DFT results

HgRhTl₃ (C2/m, #12)
functional: r2SCAN+rVV10
density: 12.85 g/cm³
energy above competing phases: 81 meV/atom
cohesive energy: 2.68 eV/atom
states at Fermi level: 0.43 per eV per atom

potassium tritelluride (Pnma, #62)
functional: r2SCAN+rVV10
density: 4.16 g/cm³
energy above competing phases: -29 meV/atom
cohesive energy: 2.73 eV/atom

C₆Hf₅Ta (C2/m, #12)
functional: r²SCAN
density: 12.98 g/cm³
energy above competing phases: -6 meV/atom
cohesive energy: 8.17 eV/atom
states at Fermi level: 0.15 per eV per atom

Ag₂As₂K (I4/mmm, #139)
functional: r²SCAN
density: 5.99 g/cm³
energy above competing phases: 47 meV/atom
cohesive energy: 2.71 eV/atom
states at Fermi level: 0.25 per eV per atom

Ga3AlN4 (Pm)
functional: r2SCAN+rVV10
density: 5.48 g/cm³
energy above competing phases: 4 meV/atom
cohesive energy: 4.95 eV/atom

AgCdCuS₄Si (I-4, #82)
functional: r²SCAN
density: 4.45 g/cm³
energy above competing phases: 11 meV/atom
cohesive energy: 3.63 eV/atom

Ca₂CuMg₂P₃ (P6₃/mmc, #194)
functional: r2SCAN+rVV10
density: 2.96 g/cm³
energy above competing phases: 15 meV/atom
cohesive energy: 3.93 eV/atom

GaNi₁₄Sn (P4/mmm, #123)
functional: r²SCAN
density: 9.34 g/cm³
energy above competing phases: 42 meV/atom
cohesive energy: 4.51 eV/atom
states at Fermi level: 1.07 per eV per atom

Mo₄Nb₅Ti₂ (I4/mmm, #139)
functional: r²SCAN
density: 8.52 g/cm³
energy above competing phases: 40 meV/atom
cohesive energy: 5.89 eV/atom
states at Fermi level: 1.24 per eV per atom

S₃SbTe (P2₁/m, #11)
functional: r2SCAN+rVV10
density: 4.29 g/cm³
energy above competing phases: 157 meV/atom
cohesive energy: 2.91 eV/atom
states at Fermi level: 0.35 per eV per atom

MgSi₂₃ (Pm-3n, #223)
functional: r²SCAN
density: 2.10 g/cm³
energy above competing phases: 128 meV/atom
cohesive energy: 4.43 eV/atom
states at Fermi level: 0.06 per eV per atom

face-centered cubic palladium
functional: GGA-PBEsol
density: 12.15 g/cm³
energy above competing phases: 0 meV/atom
states at Fermi level: 2.43 per eV per atom
experiment: density 12.03 g/cm³ (293 K)

Ge₂MnPt₇ (I4/mmm, #139)
functional: r²SCAN
density: 16.29 g/cm³
energy above competing phases: 3 meV/atom
cohesive energy: 5.53 eV/atom
states at Fermi level: 0.41 per eV per atom

GeHoRh (Pnma, #62)
functional: r²SCAN
density: 10.26 g/cm³
energy above competing phases: -31 meV/atom
states at Fermi level: 0.39 per eV per atom

Ga₁₁S₁₆ (P-4m2, #115)
functional: r²SCAN
density: 4.09 g/cm³
energy above competing phases: 127 meV/atom
cohesive energy: 3.57 eV/atom
states at Fermi level: 0.12 per eV per atom

herzenbergite (tin(II) sulfide)
functional: r2SCAN+rVV10
density: 5.08 g/cm³
energy above competing phases: -91 meV/atom
cohesive energy: 3.77 eV/atom
experiment: density 5.22 g/cm³ (orthorhombic, 298 K), cohesive energy 682 kJ/mol (heats of formation)